First-principles data

vdW-DF-cx predicts that the (0001) surface of Ti4Co3 in P63/m (4.2 Å film) (remark: doubtful: it includes the strain energy of another functional's geometry) has a surface energy of 2.4 J/m².
HSE06 hybrid DFT gives MgTeO4 in F-43m an onset of strong absorption (10 per μm) of 5.716 eV, a reflectance at 589 nm of 3.054 %, a refractive index at 589 nm of 1.424, an extinction coefficient at 589 nm of 0.000, a refractive index at 193 nm of 1.568 and an extinction coefficient at 193 nm of 0.411.
DFT (PBEsol) gives a neutral Nb vacancy (site 3 of 5) in Ta2Nb9 in C2/m (33-atom cell) a density of states within about 0.4 eV of the Fermi level of 1.321 states/eV per atom.
r2SCAN meta-GGA gives a (10-10) slab of CoPt (thickness ≈ 9 Å, Ni substituted for the outermost Pt) a work function of 5.0 eV.
DFT (PBEsol) predicts that SbZn2Zr in I-4m2, #119 has a density of states within about 0.2 eV of the Fermi level of 0.374 states/eV per atom, a mean Fermi velocity of 5.104 10⁵ m/s, a shear modulus (Hill average) of 67.12 GPa, a Young's modulus (Hill average) of 166.1 GPa, an elastic constant C11 of 162.4 GPa and an elastic constant C12 of 96.86 GPa.
WC predicts that I2PSbSr4 in P2/m, #10 (remark: doubtful: it includes the strain energy of another functional's geometry) has a formation energy of -1.5 eV per atom.
HSE06 hybrid DFT predicts that a (010) film of CaAgGe2 (about 8 Å thick (on the ordered crystal's own axes), with Cd for the outermost Ag) (remark: doubtful: the k-mesh, or the interpolation on it, may be too coarse) has a work function of 3.9 eV.
r2SCAN meta-GGA gives the In3Sr4Zn (110) surface in P4/mmm, #123 (film thickness 5.6 Å) a surface energy of 0.5 J/m².
HISS predicts that the (010) surface of Nb3Mo2Ru in Cmmm (6.7 Å film) has a density of states within about 0.2 eV of the Fermi level of 0.676 states/eV per atom.
r2SCAN meta-GGA predicts that the CoPd2 (001) surface in I4/mmm, #139 (film thickness 5.5 Å) has a surface energy of 1.4 J/m².
SCAN+rVV10 predicts that the (001) surface of KGaSe2 in C2/c (21.4 Å film) has an electron affinity of 2.7 eV.
r2SCAN meta-GGA predicts that the Bi(Ta) defect in double perovskite AlO6Sr2Ta (1/4 substitution) (remark: doubtful: it includes the strain energy of another functional's geometry) has a substitution energy of 9.1 eV.
DFT (PBEsol) gives LaIrPd in Imma an elastic Debye temperature of 256.0 K.
DFT (PBEsol) gives the Cu4Ge4Ta5 (101) surface in I4/m, #87 (film thickness 6.9 Å) a density of states within about 0.2 eV of the Fermi level of 0.532 states/eV per atom.
DD-r2SCANH gives HInS in P-1, #2 a theoretical widest gap near the Fermi level of 2.970 eV and a theoretical gap between filled and empty levels of 2.970 eV.
r2SCAN+SOC gives the neutral Sb(Ge) defect in GeHf2Sb in P63/mmc, #194 (32-atom host supercell) a density of states within about 0.4 eV of the Fermi level of 0.426 states/eV per atom.
r2SCAN meta-GGA gives the neutral Au(In) defect (site 5 of 6) in AgAu5In6Sn3 in P1, #1 (30-atom host supercell) (remark: doubtful: the result may have an error that comes from the set-up or the analysis) a mean outward shift of the defect site's first shell of neighbours of -0.042 Å.
BEEF-vdW predicts that BiCuSnTe3 in P21/m, #11 (remark: doubtful: it includes the strain energy of another functional's geometry) has a formation energy of -0.1 eV per atom.
SevenNet-0 (machine-learned potential) gives Al3NiPtRh in P4mm, #99 a volume of 14 Å³ per atom.
LAK predicts that the Si(Pt) defect in fluorite-type Al2Pt (1/8 substitution) (remark: doubtful: it includes the strain energy of another functional's geometry) has a substitution energy of 2.2 eV.
optB88-vdW gives Ag2AlPd3 in C2/m, #12 a density of states within about 0.4 eV of the Fermi level of 0.266 states/eV per atom.
r2SCAN meta-GGA predicts that the neutral V(Zr) defect in CoFeZr4 in I422, #97 (24-atom supercell, elemental reference states) has a formation energy of 3.0 eV.
r2SCAN meta-GGA gives N substituting for As (site 7 of 8) in In2GaBAs4 in Pm (1 in 16) a lattice constant a of 6.910 Å, a lattice constant b of 3.932 Å, a lattice constant c of 13.17 Å, a mean distance from the doped site to its 4 nearest neighbours of 2.194 Å and a change in volume per atom of -3.924 %.
r2SCAN meta-GGA predicts that the Ba5GaZn4 (101) surface in P4/mmm, #123 (film thickness 11.7 Å) has a mean distance to the nearest neighbour of 3.316 Å, a distance between the film's outermost nuclei of 10.82 Å and a shortest distance between two atoms of 2.662 Å.